DFT results

- NiAl(110) (clean surface), methoxo(methyl)bis(methylcyclopentadienyl)hafnium adsorbed, slab cell with a surface area of 0.92 nm²: r²SCAN+rVV10 closest O···Al contact, O of the molecule to Al of the surface 1.96 Å, largest relative Hf–O bond length change (elongation) in the adsorbed molecule 11 %, net Bader charge on the adsorbed molecule -0.20 e
- amorphous Al2O3 with 7.2 OH per nm², Mo(CO)6 adsorbed on a full inhibitor layer of trimethoxy(phenyl)silane (bound by SiPh(OMe)3 + H* → SiC8H11O2* + CH4O; 1.8 per nm²), less one molecule per cell,, 1.11 nm² cell: r²SCAN+rVV10 (remark: one patch of a glass that a learned potential made; the slab has a lower form) closest O···Al contact, O of the molecule to Al of the surface 2.32 Å, Mo height of the precursor above the pristine layer's top heavy atom 0.4 Å, net Bader charge on the adsorbed molecule -0.04 e